First-principles data

Ge$_3$P$_4$ (#159)
functional: PBEsol
atomic volume: 21.3 Å3/atom

Ti2NbVSi8 (C222)
functional: PBEsol
density of states within about 0.4 eV of the Fermi energy: 0.314 states/eV per atom

chromium germanium telluride, two-dimensional (2D) nanosheet, isotropic in-plane strain of +2.4%
functional: r2SCAN
magnetic moment: 0.60 μB/atom

HgIr$_4$Mn$_2$Ge (#166)
functional: LDA
density of states within about 0.2 eV of the Fermi energy: 0.629 states/eV per atom
spin polarization near the Fermi level: 84.11 %
max. atomic spin moment m$_s$: 3.307 Bohr magnetons